Task: estimate the DFT-HSE06 result for Nb$_{4}$N$_{5}$(110) surface (I4/m) (19.3 Å thick film).
Answer: calculated band gap 0.0 eV

Q: What does HISS give for Pb3STeSe (C2/m)?
A: The calculated band gap is 1.0 eV.

Task: estimate the DFT-HSE06 result for a (010) film of NbPd$_{2}$ (~10 Å thick, outermost Pd replaced by Ni).
Answer: calculated band gap 0.0 eV

Q: What does MVS give for Ca$_{6}$Mg$_{5}$Al (Immm)?
A: The calculated band gap is 0.0 eV.